Calculated properties

Formula, Space group, Case, Method, Remark, Result, experiment
TiFeCl₆, "R3, No. 146", "2D sheet, 1 layer", rev-vdW-DF2, -, enthalpy of formation -1.33 eV per atom, -
InGa4AlP6, P3m1, "neutral Ga vacancy (site 2 of 4), 36-atom cell, from the pure elements", PET-OMat-S (machine-learned potential), -, energy of formation 4.18 eV, -
ordered Na₀.₇₅Li₀.₂₅F, "Pm-3m, No. 221", -, PBE, -, ρ 2.615 g/cc; average nearest-neighbour interatomic distance 2.293 Å; unit cell dimension a 4.586 Å; mean bond length at the Li site for 6-fold coordination 2.293 Å; mean bond length at the Na site for 6-fold coordination 2.293 Å, -
ordered RuP₀.₅Sb₀.₅, "Pmn2₁, No. 31", -, PBE, -, density of electronic states g(E) within roughly 0.4 eV on either side of the Fermi level 0.586 states/eV per atom, -
MgNb2O6, P-421m, "W substituting for Nb (site 1 of 2), 1 in 8", PBEsol, -, substitution energy 2.69 eV, -
A-type lutetium oxide, -, -, PBEsol, -, theoretical bandgap 3.72 eV, "Lu2O3 (cubic, Ia-3): band gap = 5.8 eV"
SnGeSc2In2Se8, C222, -, r2SCAN, doubtful: it includes the strain energy of another functional's geometry, "energy of mixing ΔE_mix (reference states: GeScInSe₄ and SnScInSe₄, both in space group I-4m2) -1.572 meV per atom", -
MgCdHgTe3, C222, -, PBE+D3, -, "direction-averaged hole mass mh (harmonic mean) 0.195 mₑ; energy of mixing ΔE_mix (reference states: MgHg₂Te₃ and MgCd₂Te₃, both in space group I-4m2) -0.358 meV per atom", -